MoSTe (space group Cm), ultrathin sheet, thickness 1 layer by LDA -> calculated band gap 1.20 eV
MnPtS4 (space group P2/m), ultrathin sheet, thickness 1 layer by HSE -> ionization potential 6.47 eV
TiBrCl (space group P4/nmm) by LDA (remark: doubtful) -> mean electron effective mass 0.69 electron masses
Sb2Se2Te, ultrathin sheet by PBE0@PBE -> electron affinity 4.31 eV
In4Ga2Se5S (space group Cm), ultrathin sheet, thickness 1 layer by PBE+D3(BJ) -> mean distance to the nearest neighbour 2.551 Å, height between the outermost atoms 5.397 Å, lattice constant a 3.899 Å, lattice constant b 20.27 Å
(010) α-V2O5 surface (space group Pmmn), slab thickness = 17.5 Å by LDA (remark: doubtful: it includes the strain energy of another functional's geometry) -> surface energy 0.92 J/m²
rock-salt SnAs (space group Fm-3m), (110) surface, 12.1 Å film by GGA-PBEsol -> surface energy 0.58 J/m²
GaAl3O6 (space group R3), neutral Ga vacancy, 40-atom cell, from the pure elements by MACE-MPA-0 (machine-learned potential) -> formation energy 8.76 eV
VSi2, film with its surfaces parallel to the (0001) planes, with a thickness of about 8 Å by GGA-PBEsol -> work function 4.20 eV
La2ScAlO6 (space group R-3) by BLYP (remark: doubtful) -> mean electron effective mass 2.71 electron masses
CdHgZnS3 (space group Imm2) by PET-OMAD-S+D3(BJ) (machine-learned potential) -> shear modulus (Hill average) 19.27 GPa, Young's modulus (Hill average) 52.96 GPa
(11-20) Na5Cl4Br surface (space group R-3m), slab thickness = 6.0 Å by GGA-PBEsol -> ionization potential 5.87 eV
WMo2Si6 (space group C222), (001) surface, 13.2 Å film by PET-OMat-S (machine-learned potential) -> surface energy 1.62 J/m²
tetragonal PbTiO3 (space group P4mm), F substituting for O (next to 2 Ti), 1 in 18 by LDA (remark: doubtful) -> net spin moment of the cell 0.333 μB, largest spin moment on one atom 0.090 μB
Hf3VO8 (space group C2/m) by GGA-PBEsol -> volume 11.7 Å³ per atom
sulvanite-type Cu3TaS4, neutral F at an interstitial site, supercell size: 32 atoms by r²SCAN -> largest shift of a host atom 0.126 Å
Ga6N5P (space group Cm), N-site O (site 3 of 5), 1 out of 10 by r2SCAN+D3(BJ) -> substitution energy -1.00 eV
ScLa2FeO6 (space group R-3) by GGA-PBEsol (remark: not the ground state) -> formation energy -2.98 eV per atom
HfTa2C3 (space group P-3m1) by GGA-PBE -> elastic constant C33 541.0 GPa, elastic constant C44 241.9 GPa, Poisson's ratio (Hill average) 0.208, longitudinal speed of sound in a polycrystal 6.515 km/s, transverse speed of sound in a polycrystal 3.955 km/s, elastic Debye temperature 574.5 K
(110) GeSe2 surface (space group I-42d), slab thickness = 12.9 Å by r2SCAN+D3(BJ) (remark: doubtful: it includes the strain energy of another functional's geometry) -> surface energy 0.58 J/m²
V2CO2 (space group I-4m2), ultrathin sheet, thickness 1 layer by PBE+D3(BJ) -> mean distance to the nearest neighbour 1.819 Å, height between the outermost atoms 4.215 Å, lattice constant a 3.078 Å
NbWSSe3 (space group P3m1), W-site Ta, 1 out of 4 by r2SCAN+D3(BJ) -> substitution energy -0.91 eV
Ge3Si5 (space group Pm), Si-site Ga (site 5 of 5), 1 out of 20 by optB88-vdW (remark: doubtful: it includes the strain energy of another functional's geometry) -> substitution energy 0.37 eV
SnSSe (space group Imma), neutral Sn interstitial, 24-site supercell, all Δμ = 0 relative to the elemental phases by PBE+D3(BJ) -> formation energy 0.01 eV
HfN (space group P63/mmc), (10-10) surface, 8.2 Å film by PET-OMAD-S (machine-learned potential) -> surface energy 2.04 J/m²
FeCoB2 (space group Pmn21), neutral Co-on-Fe antisite, 32-atom cell, from the pure elements by r²SCAN (remark: doubtful: it includes the strain energy of another functional's geometry) -> formation energy -0.12 eV
EuCd2As2 (space group P-3m1) by r²SCAN -> density of states within about 0.4 eV of the Fermi level 0.301 states/eV per atom, spin polarisation near the Fermi level 79.28 %, largest spin moment on one atom 6.833 μB
Na4MoWO8 (space group F-43m) by PBEsol+U -> hole mass (harmonic mean over directions) 4.917 m_e
PtSeS (space group P3m1), neutral S-on-Se antisite defect (site 2 of 3), supercell size: 36 atoms by r2SCAN+D3(BJ) -> density of states within about 0.4 eV of the Fermi level 0.080 states/eV per atom
TaWSSe3 (space group P3m1), Ta-site Sb, 1 out of 4 by LDA -> density of states within about 0.4 eV of the Fermi level 0.268 states/eV per atom
(10-10) Fe2Si surface (space group P-3m1), slab thickness = 6.8 Å by GGA-PBE -> mean distance to the nearest neighbour 2.368 Å, distance between the film's outermost nuclei 5.645 Å, shortest distance between two atoms 2.335 Å
(110) β-CoAl surface, slab thickness = 8.0 Å by GGA-PBEsol -> mean distance to the nearest neighbour 2.413 Å, distance between the film's outermost nuclei 6.187 Å, shortest distance between two atoms 2.382 Å